Computed values

| Formula | Functional | Remark | Result |
|---|---|---|---|
| P41212 Ti5Si4(001) on Fm-3m KBr(100) | r²SCAN+rVV10 with HSE06 band edges | this method failed a lab check: a barrier's change between two metals on one substrate | electron injection barrier 0.992 eV; hole injection barrier 4.52 eV |
| In0.75Ga0.25As/In0.1875Al0.8125As0.8125Sb0.1875 on AlAs0.25Sb0.75(001) | HSE06+SOC | - | conduction band offset (In0.1875Al0.8125As0.8125Sb0.1875 relative to In0.75Ga0.25As) 1.00 eV; valence band offset (In0.75Ga0.25As relative to In0.1875Al0.8125As0.8125Sb0.1875) 0.122 eV; calculated energy gap of In0.75Ga0.25As 0.319 eV; calculated energy gap of In0.1875Al0.8125As0.8125Sb0.1875 1.44 eV |